Simulation summary

At the TASK level, O_i near the amorphous SiO$_2$/amorphous InGaZnO$_4$ interface, model 2 (in a-InGaZnO$_4$, 4.0 Å from interface 2, bonded to 2 In + 1 Zn for q = +2 and 2 In + 1 Zn for q = -2) (remark: one site in one model; one charge is only metastable; the glass itself may hold the carrier; the defect moves or rebonds away from this site; the same calculation in HSE06 missed its lab check) shows a defect level (+2/+1) above E$_V$ of a-InGaZnO$_4$ of -0.55 eV.